Computed values

VPO₄F in C2/c, Fe substituting for vanadium, 1-in-4 replacement by Hartree-Fock → M_tot per cell 7 μB, largest local magnetic moment (spin contribution) 4.679 μB
Mg₆SnO₈ in Fm3̄m, Ag substituting for Mg, 1-in-24 replacement by r²SCAN → M_tot per cell 1 μB, largest local magnetic moment (spin contribution) 0.470 μB
Mg₃CdZn₂O₆ in C222, neutral Mg vacancy (site 1 of 2), supercell of 48 atoms by r²SCAN+D3(BJ)-ATM → M_tot per cell 2 μB, largest local magnetic moment (spin contribution) 0.414 μB
In₅Al₂As₇ in I4̄m2, Hg substituting for In (site 1 of 3), 1-in-10 replacement by LDA (remark: doubtful) → M_tot per cell 0.059 μB, largest local magnetic moment (spin contribution) 0.015 μB
orthorhombic lanthanum gallate in Pnma, Sr substituting for La, 1-in-8 replacement by RS-DDH → M_tot per cell 1 μB
2H-copper aluminum oxide, Se substituting for Al, 1-in-8 replacement by PBEsol+SOC (remark: doubtful: the moment doesn't fit the electron count, so bands are partly filled on this k-mesh) → M_tot per cell 0.835 μB, largest local magnetic moment (spin contribution) 0.310 μB, largest absolute orbital contribution to an atom's magnetic moment 0.001 μB
Sr₃VSi₂O₈ in P3̄m1, P substituting for Si, 1-in-6 replacement by BEEF-vdW (remark: doubtful) → M_tot per cell 9.926 μB
MgAg₂GaF₇ in Imma, O substituting for F (next to 1 Ga), 1-in-28 replacement by r²SCAN → M_tot per cell 1 μB, largest local magnetic moment (spin contribution) 0.351 μB
B-Nb2O5 in C2/c, Y substituting for Nb, 12.5% Y by DSH → M_tot per cell 2 μB, largest local magnetic moment (spin contribution) 0.765 μB
Zr₂N₂Se in P6₃/mmc, Ge substituting for N, 1-in-16 replacement by GGA-PBEsol (remark: doubtful) → M_tot per cell 0.439 μB, largest local magnetic moment (spin contribution) 0.073 μB
β-InSe in P63/mmc, Ir substituting for In, 1 in 16 by LDA (remark: doubtful) → M_tot per cell 0.222 μB, largest local magnetic moment (spin contribution) 0.100 μB
BaCrSn₂F₈ in P1̄, Cu substituting for Sn, 1-in-6 replacement by r²SCAN+rVV10 → M_tot per cell 11 μB, largest local magnetic moment (spin contribution) 3.131 μB
Hf₂TiSiC₄ in P3m1, vanadium substituting for Ti, 1-in-4 replacement by TM (remark: doubtful) → M_tot per cell 0.193 μB, largest local magnetic moment (spin contribution) 0.013 μB
gallium phosphide, Ag substituting for Ga, 1-in-27 replacement by r²SCAN (remark: doubtful: the moment doesn't fit the electron count, so bands are partly filled on this k-mesh) → M_tot per cell 1.25 μB, largest local magnetic moment (spin contribution) 0.140 μB
BaMgBiH in P3m1, neutral Bi vacancy, supercell of 32 atoms by r²SCAN+rVV10 (remark: doubtful) → M_tot per cell 1 μB
Mg2AlTaN4 in Pmn21, C substituting for N (site 3 of 3), 1 in 16 by r²SCAN → M_tot per cell 1 μB, largest local magnetic moment (spin contribution) 0.454 μB
MgHgZn₂Te₄ in R3m, neutral Zn vacancy (site 2 of 2), supercell of 32 atoms by MS0 (remark: doubtful: the moment doesn't fit the electron count, so bands are partly filled on this k-mesh) → M_tot per cell 0.727 μB, largest local magnetic moment (spin contribution) 0.113 μB
vanadium pentoxide in C2/m, Cl substituting for O (3-fold site), 1-in-20 replacement by LDA → M_tot per cell 1 μB, largest local magnetic moment (spin contribution) 0.408 μB
SnNb2MoS8 in P3m1, Ta substituting for Nb (site 2 of 2), 1 in 6 by HSE06+D3(BJ) (remark: doubtful) → M_tot per cell 5.752 μB
triclinic CaGe₂O₅, C substituting for O (site 4 of 5), 5% C doping by GGA-PBEsol → M_tot per cell 2 μB
Ba2LaRuO6 in P-1, Na substituting for Ba, 1 in 6 by r²SCAN (remark: not the ground state) → M_tot per cell 8 μB, largest local magnetic moment (spin contribution) 1.708 μB
K₂TiNbO₆ in P4mm, Mn substituting for Ti, 1-in-4 replacement by HSE06 → M_tot per cell 2.736 μB, largest local magnetic moment (spin contribution) 0.793 μB
strontium orthovanadate in R3̄m, Ti substituting for Sr (10-fold site), 1-in-6 replacement by r²SCAN → M_tot per cell 2 μB, largest local magnetic moment (spin contribution) 1.372 μB
K2NaI3 in Immm, neutral K vacancy, 30-atom cell by GGA-PBEsol (remark: doubtful) → M_tot per cell 0.344 μB, largest local magnetic moment (spin contribution) 0.031 μB